Within SevenNet-l3i5 (machine-learned potential), D023 MnPd3 (space group I4/mmm) is found to have a formation energy of -0.2 eV per atom.
Within DFT (PBEsol), Ni$_5$Co$_3$Ge$_2$Si$_2$ (space group #156) is found to have a formation energy of -0.4 eV per atom.
GaMg$_2$Li (space group #225) was studied in MACE-MPA-0 (machine-learned potential), where its formation energy equals -0.2 eV per atom.
Within MACE-MPA-0+D3(BJ) (machine-learned potential), lanthanum titanium trioxide (LaTiO$_3$) (space group #164) is found to have a formation energy of -3.1 eV per atom.
NbTe4 (space group P4/mcc) was studied in DFT (PBE), where its formation energy equals -0.3 eV per atom.
Within PW91, Sr$_3$NAs (space group #62) (remark: doubtful: it includes the strain energy of another functional's geometry) is found to have a formation energy of -1.1 eV per atom.
HgMgS$_2$ (space group #160) was studied in revPBE+D3(BJ), where its formation energy equals -0.9 eV per atom.
Re$_2$S$_3$Te (space group #44) was studied in PET-OMat-S (machine-learned potential) (remark: doubtful: it includes the strain energy of another functional's geometry), where its formation energy equals -0.2 eV per atom.
Within MACE-MPA-0 (machine-learned potential), Zn$_3$CaS$_4$ (space group #38) is found to have a formation energy of -1.0 eV per atom.
Al$_2$PAs (space group #160) was studied in SCAN (remark: doubtful: it includes the strain energy of another functional's geometry), where its formation energy equals -0.7 eV per atom.
LuScMn2O6 (space group P-3m1) was studied in DFT (PBEsol), where its formation energy equals -2.7 eV per atom.
Within PBE+D3, GaInSe$_2$ (space group #187) is found to have a formation energy of -0.6 eV per atom.
Within DFT (PBEsol), Ag3Cd3Sn2 (space group Pmm2) is found to have a formation energy of 0.0 eV per atom.
Within DFT (PBEsol), Mo3Pt (space group Pm-3m) is found to have a formation energy of -0.1 eV per atom.
Within DFT (PBE), NbHf$_5$CN$_5$ (space group #156) is found to have a formation energy of -1.5 eV per atom.
LuBi2 (space group Cmce) was studied in PW91, where its formation energy equals -0.4 eV per atom.
Within DFT (PBE), ZrNbCSi (space group R3m) is found to have a formation energy of -0.6 eV per atom.
Within DFT (PBEsol), magnesium tin nitride (MgSnN$_2$) (space group #156) is found to have a formation energy of -0.3 eV per atom.
NiCo$_3$Fe$_4$ (space group #139) was studied in DFT (PBE), where its formation energy equals 0.0 eV per atom.
Ni$_2$OsSi (space group #225) was studied in LAK (remark: doubtful: it includes the strain energy of another functional's geometry), where its formation energy equals 0.2 eV per atom.
Within DFT (PBEsol), TlGaPAs (space group P3m1) is found to have a formation energy of 0.0 eV per atom.
Hg$_5$S$_2$Se$_2$Te (space group #44) was studied in SevenNet-l3i5 (machine-learned potential), where its formation energy equals -0.2 eV per atom.
MgSc2ZrO6 (space group P4/mmm) was studied in DFT (PBEsol), where its formation energy equals -2.6 eV per atom.
Within revPBE, Sc$_5$Lu$_3$Te (space group #189) (remark: doubtful: it includes the strain energy of another functional's geometry) is found to have a formation energy of -0.3 eV per atom.
Li$_8$O$_3$S (space group #111) was studied in DFT (PBEsol), where its formation energy equals -1.5 eV per atom.
tungsten trioxide (WO$_3$) (space group #57) was studied in DFT (r2SCAN) (remark: doubtful: it includes the strain energy of another functional's geometry), where its formation energy equals -2.3 eV per atom. Experimentally, WO3 (monoclinic, P21/c) has a formation enthalpy of -842.7 kJ/mol, or -2.184 eV/atom (298 K).
V4C3N (space group Pm-3m) was studied in DFT (PBEsol), where its formation energy equals -0.7 eV per atom.
AuMgP (space group #189) was studied in WC (remark: doubtful: it includes the strain energy of another functional's geometry), where its formation energy equals -0.3 eV per atom.
Sn$_2$Si$_5$Ge$_7$ (space group #44) (Imm2 order with 48% unlike pairs) was studied in DFT (r2SCAN), where its formation energy equals 0.0 eV per atom.
VZnNd$_2$O$_6$ (space group #123) was studied in DFT (PBEsol), where its formation energy equals -2.7 eV per atom.
Within DFT (PBE), hexagonal Ru3PrC2 (space group P6/mmm) is found to have a formation energy of -0.1 eV per atom.
Within DFT (PBEsol), RuPbO$_3$Se (space group #38) is found to have a formation energy of -0.7 eV per atom.